{"formula": "Cu", "sg": "Fm-3m", "case": "free-standing 0.76 nm diameter [110] nanowire, 10 atoms per repeat", "xc": "PBEsol on rescaled r2SCAN geometries", "Fermi-level DOS per atom [states/(eV atom)]": 0.329}